DFT results

- tetragonal indium gallium phosphide (InGa3P4) in P-4m2: PBEsol (remark: doubtful) effective mass of electrons 0.10 m_0
- calcite CaCO3, at 20 GPa: LDA (remark: doubtful) effective mass of electrons 1.55 m_0
- KLiTe in P4/nmm, at 1 GPa: mBJ+SOC effective mass of electrons 0.71 m_0
- K2NiF4-type Sr2TiO4, -3% biaxial strain in the (001) plane: PBEsol (remark: doubtful) effective mass of electrons 0.54 m_0
- cubic antiperovskite K3OI, at 4 GPa: PBEsol+D3(BJ) effective mass of electrons 0.32 m_0
- cubic perovskite KMgH3, -0.75% uniaxial strain along [111]: PBE effective mass of electrons 0.36 m_0
- monoclinic Al3BN4 in Cm: PBE effective mass of electrons 0.43 m_0
- wurtzite AlN in P63mc, -2.25% biaxial strain in the (0001) plane, other dimensions held: PW91 effective mass of electrons 0.32 m_0
- spinel Mg2SiO4, +0.8% uniaxial strain along [001]: PBEsol effective mass of electrons 0.38 m_0
- tetragonal sodium magnesium arsenide (NaMgAs) in P4/nmm, +2% biaxial strain in the (001) plane: LDA effective mass of electrons 0.11 m_0
- sphalerite ZnSe: PBEsol effective mass of electrons 0.09 m_0 [experiment: electron mass = 0.142 m_e (from low-temperature measurements)]
- 3C-SiC in F-43m, -1% uniaxial strain along [110]: PBEsol effective mass of electrons 0.29 m_0 [experiment: unstrained SiC (zincblende, F-43m): electron mass = 0.31 m_e]
- tetragonal Al2GaP2As in I-4m2: r2SCAN (remark: doubtful) effective mass of electrons 0.34 m_0
- orthorhombic GeSiO4 in Cmmm: r2SCAN effective mass of electrons 0.36 m_0
- rock-salt NaBr: PBEsol effective mass of electrons 0.31 m_0
- α-Mg3Sb2, -3% biaxial strain in the (0001) plane: PBEsol (remark: doubtful: the gap is so narrow that the bands may be inverted) effective mass of electrons 0.28 m_0
- tetragonal AlB2P2As in I-4m2: LDA (remark: doubtful) effective mass of electrons 0.37 m_0
- rock-salt KBr: r²SCAN+D3(BJ) effective mass of electrons 0.39 m_0 [experiment: electron mass = 0.7 m_e (polaron mass, low temperature, cyclotron resonance)]
- wurtzite BeO in P63mc: PW91 effective mass of electrons 0.60 m_0
- zinc-blende BAs, +3% biaxial strain in the (001) plane, other dimensions held: PBE effective mass of electrons 0.31 m_0
- c-BN, -0.5% biaxial strain in the (111) plane: PW91 effective mass of electrons 0.39 m_0
- trigonal scandium indium yttrium nitride (ScInYN3) in P3m1: PBE effective mass of electrons 0.48 m_0
- rhombohedral perovskite KNbO3, at 2 GPa: WC effective mass of electrons 0.60 m_0
- normal spinel MgAl2O4, -3% uniaxial strain along [001], other dimensions held: LAK effective mass of electrons 0.40 m_0